DFT results

Compound; Symmetry; Case; Theory; Result
MgRu2CoC; P4/mmm; -; r²SCAN; mean atomic volume 12.2 Å³/atom
Sc2Se3; R-3; -; RPA@r2SCAN; formation energy per atom -1.91 eV atom⁻¹
CaIn2; P63/mmc, No. 194; (11-20) biaxial strain, ε = +4.5%; r²SCAN; mean atomic volume 28.9 Å³/atom
BaLaNS; Pca21; -; MACE-MPA-0 (machine-learned potential); "isotropic shear modulus μ (Hill approximation) 23.79 GPa; Hill-averaged Young's modulus 60.43 GPa; νH 0.270; longitudinal acoustic velocity (polycrystalline average) 4.015 km s⁻¹; transverse sound velocity vt of the polycrystalline aggregate 2.253 km s⁻¹; θD^el 244.2 K"